Calculated properties

Task: estimate the r2SCAN+rVV10 result for the reaction O-WCl4* + H2S → O-WCl3(SH)* + HCl (co-reactant's ligand exchange; following O-H* + WCl5 → O-WCl4* + HCl; the grafted W is bonded to one O and one OH of the surface) on α-cristobalite SiO2(101) with 4.9 single silanols per nm² (1.63 nm² cell) (remark: the saddle may be that of another motion).
Answer: Bader charge of the reacting O atom at the transition state -1.47 e, Bader charge of the reacting W atom at the transition state 2.36 e, Bader charge of the reacting Cl atom at the transition state -0.32 e and Bader charge of the reacting S atom at the transition state -0.43 e